Computed values

Task: estimate the PET-MAD-S 1.6 (machine-learned potential) result for hexagonal Sc2Hf2Al3 [P6/mmm, No. 191].
Answer: bulk modulus B_0 80 GPa

Q: What does DFT (LDA) give for WO3 [Pm-3m]?
A: The bulk modulus B_0 is 259 GPa.
Measurements on WO3 (P21/c) find a bulk modulus of 27 GPa.

Task: estimate the PET-OMat-S (machine-learned potential) result for orthorhombic TaRuRhCo [Pmmm, No. 47].
Answer: bulk modulus B_0 245 GPa

Task: estimate the MACE-MPA-0 (machine-learned potential) result for orthorhombic ordered NbGa0.75Al0.25 [Pmmm, No. 47].
Answer: bulk modulus B_0 173 GPa